Computed values

formula, case, method, remark, result
the reaction CH3C(CH2)CH3* → CH3C(CH)CH3* + H* on Ru(10-15), -, RPBE//rev-vdW-DF2, -, activation energy from the adsorbed reactant 0.60 eV; apparent activation energy relative to the gas-phase reactant -0.10 eV
reaction Mo((CH3)3CN)(N(CH3)2)* → Mo(N(CH3)2)* + (CH3)3CN* on Mo/N-terminated β-Mo2N(001), -, optB88-vdW//rev-vdW-DF2, the same calculation in rev-vdW-DF2 missed its lab check; the program warned about an electronic state; a much lower path may exist; an earlier saddle may be higher, activation energy from the adsorbed reactant 1.58 eV
Ni(CH2CHCH2)2* → Ni(CH2CHCH2)* + CH2CHCH2* on Al/Ni-terminated NiAl(110), -, RPBE//rev-vdW-DF2, "the reactant is unbound in this method, so this means little; the top lies below the separated reactants or products", activation energy from the adsorbed reactant -0.07 eV
CH3CH(CH3)NCHC* → CH3C(CH3)NCHC* + H* on the Si-terminated CoSi2(111) surface, -, r2SCAN+rVV10//rev-vdW-DF2, the same calculation in rev-vdW-DF2 missed its lab check, activation energy from the adsorbed reactant 1.25 eV
the reaction CH3CH2CH2CH2* → CH3CH2CH2CH* + H* on Rh(211), -, RPBE//rev-vdW-DF2, -, activation energy from the adsorbed reactant 0.33 eV
*CH3C(C)C → *CH2C(C)C + *H over Ni(111), -, optB88-vdW//rev-vdW-DF2, the same calculation in rev-vdW-DF2 missed its lab check, activation energy from the adsorbed reactant 1.41 eV
elementary step SiH3Cl* → SiH2Cl* + H* on the Si-terminated (210) surface of TiSi (cell with b < c < a), -, r2SCAN+rVV10//rev-vdW-DF2, the same calculation in rev-vdW-DF2 missed its lab check, activation energy from the adsorbed reactant 0.20 eV; apparent activation energy relative to the gas-phase reactant -1.27 eV
CH3CH2CH2CH2(ads) → CH3CH2CH2CH(ads) + H(ads) on Al-terminated θ-phase CuAl2(001), -, RPBE//rev-vdW-DF2, -, activation energy from the adsorbed reactant 1.55 eV
the reaction SiFCH3* → CH3* + SiF* on Si-terminated C49-TiSi2(021) (axes a < c < b), -, optB88-vdW//rev-vdW-DF2, the same calculation in rev-vdW-DF2 missed its lab check, activation energy from the adsorbed reactant 1.23 eV
reaction Mo((CH3)3CN)2* → Mo((CH3)3CN)* + (CH3)3CN* on Si-terminated hexagonal MoSi2(10-11), -, rev-vdW-DF2, this method missed its lab check, activation energy from the adsorbed reactant 0.63 eV
reaction Mo(CH2CHCH2)Cp(CO)2* → Mo(cyclo[CCHCHCHCH])(CH2CHCH2)(CO)2* + H* on Mo(110) precovered with 4.6 H per nm², 1.75 nm² cell, r2SCAN+rVV10//rev-vdW-DF2, "the same calculation in rev-vdW-DF2 missed its lab check on clean surfaces' barriers; a bond is so stretched that an adsorbate may be little more than its pieces; an adsorbed state may be short-lived; the barrier may be far too high, as the path may not begin at the reactant's lowest pose", activation energy from the adsorbed reactant 1.14 eV
the reaction SiI3CH3* → CH3* + SiI3* on Cu(111), -, rev-vdW-DF2, "this method missed its lab check; the path may rise further; only an estimate, as no saddle converged; further bonds break past the saddle", activation energy from the adsorbed reactant 0.04 eV; apparent activation energy relative to the gas-phase reactant -0.82 eV
dissociation of adsorbed CH3C(CH2)CH3 into adsorbed CH3C(CH)CH3 and H on the Al/Co-terminated CoAl(110) surface, -, optB88-vdW//rev-vdW-DF2, the same calculation in rev-vdW-DF2 missed its lab check, activation energy from the adsorbed reactant 0.38 eV; apparent activation energy relative to the gas-phase reactant -0.72 eV
the reaction Al(N(CH3)2)2(EtCp)* → Al(N(CH3)2)2* + (EtCp)* on Al-terminated RuAl(100), -, optB88-vdW//rev-vdW-DF2, the same calculation in rev-vdW-DF2 missed its lab check, activation energy from the adsorbed reactant 0.55 eV; apparent activation energy relative to the gas-phase reactant -2.82 eV
IrF* → Ir* + F* on Ir(211), -, rev-vdW-DF2, this method missed its lab check, activation energy from the adsorbed reactant 0.82 eV
dissociation of adsorbed CNH2 into adsorbed CNH and H on the Hf/N-terminated HfN(100) surface, -, RPBE//rev-vdW-DF2, the program warned about an electronic state, activation energy from the adsorbed reactant 0.67 eV
*CH3NHCCH2 → *CH2CNHCH2 + *H over Co(0001), -, rev-vdW-DF2, this method missed its lab check, activation energy from the adsorbed reactant 0.88 eV
TaCl3* → TaCl2* + Cl* on the Si-terminated TaSi2(10-12) surface, -, r2SCAN+rVV10//rev-vdW-DF2, the same calculation in rev-vdW-DF2 missed its lab check; the surface itself rearranges; the saddle is mainly another motion than the bond's breaking, activation energy from the adsorbed reactant 0.59 eV
the reaction TaNCl2* → TaCl2* + N* on N-terminated ε-TaN(10-11), -, RPBE//rev-vdW-DF2, the saddle has no imaginary mode on a rigid slab, activation energy from the adsorbed reactant 1.59 eV
surface reaction AlH* ⟶ Al* + H* on the Al/Ir-terminated IrAl(110) slab, -, rev-vdW-DF2, "this method missed its lab check; an earlier saddle may be higher; only an estimate, as no saddle converged", activation energy from the adsorbed reactant 0.35 eV
reaction Rh(CH3NC(CH2)NCH3)(CO)2* → Rh(CO)2* + CH3NC(CH2)NCH3* on Si-terminated MnP-type RhSi(011) (axes b < a < c), -, RPBE//rev-vdW-DF2, -, activation energy from the adsorbed reactant 0.13 eV
"cleavage of chlorine from surface-bound SiCl2F, with SiClF and Cl both staying adsorbed, on tetragonal WSi2(112) terminated by silicon", -, rev-vdW-DF2, this method missed its lab check; the saddle has no imaginary mode on a rigid slab; the surface itself rearranges, activation energy from the adsorbed reactant 0.14 eV
reaction C2H6* → 2 CH3* on Ni-terminated δ-Ni2Si(100) (axes b < a < c), -, r2SCAN+rVV10//rev-vdW-DF2, the same calculation in rev-vdW-DF2 missed its lab check, activation energy from the adsorbed reactant 1.92 eV; apparent activation energy relative to the gas-phase reactant 1.43 eV